When O vacancy with added N near the amorphous SiO2/amorphous InGaZnO4 interface (depth in a-InGaZnO4 = 0.7 Å, relative to interface 2) is calculated with HSE06 (remark: one site in one model; a lower structure may be missing; not checked against measurements), the binding energy E_b referenced to an isolated N atom, positive for a bound state, with the defect charge unchanged at +2 is 1.96 eV, the E_b(N) at E_F = midgap of a-InGaZnO4 (vs. free N atom, E_b > 0 means bound) is 1.96 eV and the binding energy of N relative to a free N atom (positive if bound), Fermi level at the CBM of amorphous InGaZnO4 is 4.54 eV.

When O vacancy with added N near the amorphous Al2O3/amorphous InGaZn4O7 interface (depth in a-InGaZn4O7 = 1.0 Å, relative to interface 1) is calculated with r2SCAN (remark: one site in one model; a lower structure may be missing; includes a wider rearrangement of the stack; not checked against measurements), the binding energy E_b referenced to an isolated N atom, positive for a bound state, with the defect charge unchanged at +2 is 2.54 eV and the nitrogen binding energy (positive when bound, relative to the free atom) for E_F at the top of the valence band of amorphous InGaZn4O7 is 2.70 eV.

When O vacancy with added N near the amorphous HfO2/amorphous InGa3Zn2O8 interface (depth in a-HfO2 = 5.8 Å, relative to interface 1) is calculated with HSE06 (remark: one site in one model; a lower structure may be missing; not checked against measurements), the binding energy of N relative to a free N atom (positive if bound), Fermi level at the CBM of amorphous InGa3Zn2O8 is 2.54 eV.

We ran r2SCAN on O vacancy with added N near the amorphous Al2O3/amorphous InGaZnO4 interface (depth in a-Al2O3 = 2.0 Å, relative to interface 1) (remark: one site in one model; includes a wider rearrangement of the stack; not checked against measurements) and found that its binding energy E_b referenced to an isolated N atom, positive for a bound state, with the defect charge unchanged at +1 is 4.00 eV and its binding energy E_b referenced to an isolated N atom, positive for a bound state, with the defect charge unchanged at 0 is 4.78 eV.